Calculations on Li3NiCoMnO6 (C2) with MS2 yield a net spin moment of 0.1 Bohr magnetons per atom.
Experiment gives InSb (F-43m) a band gap of 0.18 eV (zincblende, 298 K). With HSE06, we obtain for zinc-blende indium antimonide (geometry from r2SCAN plus rVV10 nonlocal correlation) a calculated VBM–CBM gap of 0.4 eV.
With PBEsol, we obtain for FeSO4 (Pnma) (remark: in its own antiferromagnetic order) a net spin moment of 0.0 Bohr magnetons per atom.
Calculations on Ba5Nb4O15 (P-3m1) with optB86b-vdW yield a formation energy of -3.2 eV/atom.